DFT results

Calculations on a Ga atom (bonded to 5 O; 3.08 Å from the defect) at interstitial H (charge +1; as a hydroxyl; nearest metals Ga at 2.5 Å, In at 2.7 Å, In at 2.8 Å, Ga at 3.1 Å and In at 3.1 Å) in amorphous InGaZnO4 with HSE06 on r2SCAN geometries (remark: such values missed their lab check; a learned potential made the glass; the sign means little, as η is near 1) yield a quadrupole coupling C_Q of ⁷¹Ga of -11.9 MHz.